Simulation summary

Calculations on NaLiAs2Se4 [Cm] (+1% uniaxial deformation along [010]) with PBEsol yield a cell volume per atom of 22 A^3/atom. With PET-OMat-S (machine-learned potential), we obtain for Hf3ZrNb2N6 [P3m1] (under biaxial strain of +1.2% in the (0001) plane) a cell volume per atom of 12 A^3/atom.